{"compound": "InAsO3", "space_group": "No. 160", "method": "r2SCAN", "maximum sound velocity over all directions [km s⁻¹]": 5.78, "min. single-crystal sound speed (all directions) [km s⁻¹]": 1.83}